We ran HSE06 on Cr on Sn's site in rutile SnO2 (P42/mnm) (charge -1, spin 3/2, about D2h symmetry) and found that its total spin-up minus spin-down population of the Cr atoms is 2.88 electrons, its total spin-up minus spin-down population of the O atoms is 0.10 electrons and its total spin-up minus spin-down population of the Sn atoms is 0.02 electrons.
We ran ωB97X-D3(BJ) on the product complex (PC) for the ligand exchange WH2Cl4(g) + AlH3(g) → WH3Cl3(g) + AlH2Cl(g) (singlet spin state) and found that its ΔS(298 K, 1 bar) relative to separated reactants is -143.0 J/(mol K), its W···Al separation in the additional bonding contact between the reactants is 2.95 Å, its W-Al Mayer bond order (extra bond between the reactants) is 0.28, its W···H separation in the additional bonding contact between the reactants is 1.75 Å, its W-H Mayer bond order (extra bond between the reactants) is 0.58 and its Cl···Al separation in the additional bonding contact between the reactants is 2.18 Å.